Calculated properties

Q: What does PBE+U give for CaFeCoO4 [Pmmn, #59]?
A: The volume per atom is 11.7 Å³/atom.

Task: estimate the MACE-MPA-0 (machine-learned potential) result for Sr2ZrRuO6 [I4/m, #87] (uniaxial [100] strain of +1%).
Answer: volume per atom 13.5 Å³/atom

Task: estimate the PBEsol result for Pb3ZrHf2O9 [Pmm2, #25].
Answer: volume per atom 14.2 Å³/atom

Q: What does r2SCAN give for AlInGa6Sb6As2 [Imm2]?
A: The volume per atom is 28.2 Å³/atom.